Formula; Space group; Theory; Result
Ga4Mn; Im-3m; r2SCAN; net spin moment 0.00 Bohr magnetons per atom
LuSc3Mn4Si4; Pm; r2SCAN; "G 71 GPa; modulus of elasticity 169 GPa"
SbScTe; Pnma; vdW-DF-cx; "density 6.60 g/cm3; decomposition energy (negative if stable) 0 meV/atom"
KHCO3; P21/c; HSE06; calculated direct band gap 7.20 eV
AsPSnZn; Cc; r²SCAN+rVV10; net spin moment 0.00 Bohr magnetons per atom
Al2(CN2)3; R-3c; HSE06; calculated direct band gap 4.21 eV
GeMnPd; P-62m; r2SCAN; ΔHf -0.40 eV per atom
PtSi3P2; P1; HSE06; calculated direct band gap 1.70 eV